Computed values

We ran HSE06 ΔSCF on r²SCAN+rVV10 geometries on a C atom (in C5H7CuO2; bonded to O and 2 C; one of 2 alike) of the adsorbed product of the step O-H* + Cu(acac)2 → O-Cu(acac)* + Hacac on hydroxylated α-cristobalite SiO2(101) (single silanols, 4.9 OH/nm²) (coverage 0.61 per nm²) (remark: not checked against measurements; the product may have lower forms) and found that its C 1s binding energy shift relative to C bonded to 4 H in gas-phase CH4 is 2.32 eV.

When a C atom (bonded to 4 Si at 1.86 to 1.95 Å; 3.1 Å from the defect's centre; 3.7 Å into the 4H-SiC from the interface) at a C vacancy (charge +2; 5.6 Å into the 4H-SiC from the interface) in a stack of SiO2 on a 4H-SiC(1-100) substrate is calculated with HSE06 ΔSCF (remark: atoms' shifts narrowly missed their lab check; one small model of the interface), the C 1s binding energy minus its average over interior sites of the 4H-SiC without the defect is 1.01 eV.

When a C atom (bonded to H, 2 C and Ru, and to Hf of the surface) of intact adsorbed Ru(EtCp)2 on F-terminated amorphous HfO2 (6.7 F nm⁻²) (coverage 0.84 per nm²) is calculated with HSE06 ΔSCF on r²SCAN+rVV10 geometries (remark: not checked against measurements; one small patch, and a learned potential made the glass; the surface is metastable, as it has a lower form), the core-level C 1s binding-energy shift (relative to C bonded to H, 2 C and Ru in gaseous Ru(EtCp)2, 1.43, 1.43 and 2.18 Å from its heavy neighbours) is 0.38 eV.

When a C atom (bonded to 2 H and C, and to 2 Co of the surface) of intact adsorbed AlEt3 on bare Co(0001) (coverage 1.19 per nm²) is calculated with PBEsol ΔSCF on r²SCAN+rVV10 geometries (remark: not checked against measurements; partly dissociated, with a bond stretched by over 18%; at best metastable, as a reacted form is lower), the core-level C 1s binding-energy shift (relative to C bonded to 2 H, C and Al in gaseous AlEt3, after adding the adsorbate-free surface's work function) is -0.10 eV.